DFT results

At the HSE06 level, PbSn4As2 in #1 shows a near-Fermi-level density of states (DOS, window half-width ≈ 0.4 eV) of 0.181 states/eV per atom. According to r²SCAN, Mg2SnSiN4 in I-4 (-4.5% biaxial strain in the (001) plane) (remark: without LO-TO splitting) has a top zone-centre optical mode of 813 1/cm. According to r²SCAN, tetragonal yttrium niobate in #88 (-1% biaxial strain in the (001) plane) has a strain along the (001) plane normal of 0.667 %. According to WC, C14 Co2Ta has a calculated energy band gap of 0.00 eV.